Computed values

w-AlN(11-20) surface, 4.7-Å-thick slab by revPBE => computed direct band gap 2.158 eV [measured: bulk AlN (adamantine, P63mc): band gap 6.2 eV (300 K)]
InGa2AlSb4 in R3m, (11-20) surface, 11.0 Å film by hybrid DFT (HSE06) => computed direct band gap 1.172 eV